Computed values

r2SCAN predicts that W segregated to a substitutional site at the Σ5 (210)[001] STGB in fcc Cu (0.14 nm² of boundary per W atom, tensile test along the boundary normal at T = 0 K, in-plane lattice constants held fixed, 30-site bicrystal, shortest in-plane dimension 3.6 Å, boundary separation 12 Å) (remark: not checked against measurements) has a change in the ideal tensile strength from the clean boundary's of 15.2 %.